Calculated properties

[SCAN+rVV10] orthorhombic Ti2Cr2N3 (Fmmm, no. 69): density of states within about 0.4 eV of the Fermi level = 0.648 states/eV per atom
[PET-OMat-S (machine-learned potential)] CoMnS3 (P21/m), (100) surface, 11.3 Å film: surface energy = 0.54 J/m2